DFT results

scalar-relativistic ωB97M-V predicts that a free pair of neutral iron and antimony atoms (pair energy minus the sum of the isolated-atom energies, lowest state found) (remark: not checked against measurements) has an interaction energy (0.3 Å apart) of 8351.4 eV, an interaction energy (0.35 Å apart) of 5638.5 eV, an interaction energy (0.4 Å apart) of 3942.4 eV, an interaction energy (0.45 Å apart) of 2849.2 eV, an interaction energy (0.5 Å apart) of 2064.2 eV and an interaction energy (0.6 Å apart) of 1100.0 eV.